harmonic transition-state theory on r²SCAN+rVV10//rev-vdW-DF2 predicts that the reaction SiHCl3* → SiCl3* + H* on Si-terminated tetragonal MoSi2(112) precovered with 5.6 I per nm² (1.24 nm² cell) (remark: the same calculation in rev-vdW-DF2 missed its lab check on clean surfaces' barriers; the barrier may be too high, as the path starts above the reactants' lowest state; the surface itself rearranges; the layer rearranges into a higher form than its reference, and a lower one may exist; the search may have missed a lower arrangement of the layer; may be too fast, as any rise to the separated fragments isn't counted) has a log10(reaction probability per collision from the gas) at 300 °C, site blocking by the layer ignored of -19.9.

transition-state theory with Eckart tunneling on PBE0-D3(BJ)//ωB97X-D3(BJ) gives the gas-phase protolysis Ta(OH)3Br2 + H2O → Ta(OH)4Br + HBr (remark: the same calculation in ωB97M-V missed its lab check on rates; overstated, as the saddle lies below the reactants) a log10(k∞/cm³ molecule⁻¹ s⁻¹) at 100 °C of -12.7, a log10(k∞/cm³ molecule⁻¹ s⁻¹) at 200 °C of -13.0, a log10(k∞/cm³ molecule⁻¹ s⁻¹) at 300 °C of -13.2 and a log10(k∞/cm³ molecule⁻¹ s⁻¹) at 400 °C of -13.3.

HSE06 hybrid DFT gives Sb_Se in rocksalt PbSe in Fm-3m, #225 a dNN(Sb–Pb) at q = -1 of 3.00 angstrom and a displacement of Sb from the lattice site in charge state -1 of 0.06 angstrom.

LAK on r²SCAN geometries gives an O atom (bonded to 3 In and 1 Zn; 3.83 Å from the defect) at an O vacancy (charge +2; the missing O was bonded to 3 In; nearest metals In at 2.2 Å, In at 2.4 Å, In at 2.7 Å, Zn at 2.9 Å and In at 3.4 Å) in amorphous InZnO_x (In/Zn = 5/1) (remark: such values missed their lab check; a learned potential made the glass) an electric quadrupole coupling constant C_Q of the O-17 nucleus of 2.08 MHz.

HSE06 hybrid DFT gives the (Y_Hf + Mg_Hf) complex in ZrHfO4 in Pc, #7 (polar orthorhombic phase, Hf and Zr in alternate (001) planes, charge 0, spin 1/2, about C1 symmetry, nucleus: Mg with 6 O at 1.98 to 2.32 Å, part of the defect, 3.04 Å from the atom with the most spin) (remark: a lower, rearranged state exists) a ²⁵Mg nuclear quadrupole coupling constant of 9.49 MHz, an asymmetry parameter η of 0.43 and an atomic spin population (Voronoi partitioning) of 0.001 electrons.

RPBE//rev-vdW-DF2 gives the surface reaction MoBr4_ads → MoBr3_ads + Br_ads on Mo(110) with 14.3 × 10¹⁴ cm⁻² of preadsorbed Zn (1.12 nm² of surface per periodic cell) (remark: the clean surface's value is doubtful) a ΔETS relative to the clean surface (gas-phase reference for both) of 3.97 eV.

r²SCAN with semicore states predicts that an O atom (bonded to 2 In and 2 Zn at 2.01 to 2.28 Å) in amorphous mixed oxide of indium, gallium and zinc in the atomic proportions 1:1:2 (defect-free quenched configuration #8) (remark: such values missed their lab check; a learned potential made the glass) has an electric quadrupole coupling constant C_Q of the O-17 nucleus of -4.41 MHz.

rev-vdW-DF2 predicts that SiHI2* on Si-terminated NiSi2(111) precovered with 15.6 Si*/nm² (1.15 nm² of surface per periodic cell) (remark: the surface itself rearranges; the layer rearranges into a lower form than its reference) has a shortest silicon-silicon bond from adsorbate to surface of 2.35 angstrom, an I–Si bond length in the adsorbate of 2.48 angstrom and a Si–H bond length in the adsorbate of 1.49 angstrom.

r²SCAN+rVV10 predicts that tetragonal (P42/nmc) Hf0.5Zr0.5O2 with Sc on 12.5% of the cation sites and Mo on 6.25% of the cation sites (stress-free, one quasi-random Hf13Zr13Sc4Mo2O64 cell) has a mean atomic charge of Sc from Bader analysis of 2.14 e, a mean atomic charge of Hf from Bader analysis of 2.73 e, a mean atomic charge of Zr from Bader analysis of 2.70 e, a mean atomic charge of Mo from Bader analysis of 2.84 e and a mean atomic charge of O from Bader analysis of -1.33 e.

DFT (PBEsol) gives diffusion of the pair of substitutional Cu and a vacancy on Si sites along the (110) twin boundary in MnP-type NiSi (remark: not checked against measurements; a path might leave an antisite behind) an Em along [001] of 1.52 eV, an Em along [1-10] of 1.52 eV, a lowest activation energy for migration along the boundary minus that in the bulk of 0.38 eV and a migration barrier in the easiest direction minus the bulk's, plus the segregation energy of -1.04 eV.

LAK with a full core hole on r²SCAN geometries predicts that an O atom (neighbours Zn at 1.92 Å (which has 4 O), Zn at 1.98 Å (4 O), Zn at 2.01 Å (4 O), In at 2.25 Å (5 O)) in amorphous InZnO_x (In/Zn = 1/5) (quenched, defect-free, sample ID 1, 1 eV broadening applied, energy calibrant: measured ZnO peak) (remark: not checked against measurements; a learned potential made the glass) has an O K-edge absorption intensity at the top of peak 1 of 2 (as a cross section) of 0.83 Mb and an O K-edge absorption cross section at the 2nd of 2 peaks of 0.84 Mb.

B2GP-PLYP-D3(BJ)//ωB97X-D3(BJ) gives the gas-phase dissociative electron attachment e⁻ + CrCp(OH) → Cr(OH)⁻ + Cp (remark: not checked against measurements) an Eth (thermochemical, 0 K) of 2.69 eV.

RPBE//r²SCAN+rVV10 gives the reaction ZrCp(NMe2)3 → Zr(C5H5)(NMe2)2* + NMe2* (dissociative adsorption) on adsorbate-free (10-10) surface of wurtzite-type ZnO (cell cross-section 1.34 nm² parallel to the surface) (remark: r2SCAN+rVV10 missed its lab check on barriers; a higher saddle may lie on the way; a lower path may exist; crowded by its periodic images; the saddle covers only a later part of the step) a ΔE‡ (from the adsorbed state) of 0.98 eV and a transition-state energy relative to the separated reactants of 0.97 eV.

HSE06 on r²SCAN geometries gives an O atom (bonded to 3 In and 1 Ga; 2.77 Å from the defect) at an O vacancy holding one H (charge +1; as H on metal; the missing O was bonded to 1 In, 1 Ga and 1 Zn; nearest metals Zn at 1.8 Å, In at 2.0 Å, Ga at 2.5 Å, Ga at 3.3 Å and In at 3.7 Å) in InGaZnO4 (amorphous, quench rate = 3 K/ps) (remark: such values missed their lab check; a learned potential made the glass) an electric quadrupole coupling constant C_Q of the O-17 nucleus of -1.72 MHz.

a mean-field microkinetic model on rev-vdW-DF2 (worse than guessing on published processes) predicts that two-step Ir-on-Ir(111) thermal ALD (pulse order [CpIr(CO)2] → (CH3)3CNH2) (doses: 10 Pa for 2 s then 100 Pa for 10 s, with 5 s purges) (remark: this model missed its lab check; the precursor already loosens a ligand as it lands; the model has no sink for the precursor's carbon, so any that stays limits growth; no growth of Ir, with solid C favoured; that may be false, as this functional puts deposition too far uphill) has a net growth per cycle of iridium at a deposition temperature of 100 °C of 0.0074 atoms/nm².

DD-PBE0 gives Cl on O's site in amorphous In2O3 (at an O site originally bonded to In at 2.05 Å, In at 2.11 Å, In at 2.20 Å, In at 2.23 Å) (remark: a learned potential made the glass; not checked against measurements; one site in one model) a Fermi level, counted upwards from the conduction band minimum, at which the ion takes two electrons and parts into a neutral O vacancy and a distant ion (charge +1) of 0.36 eV.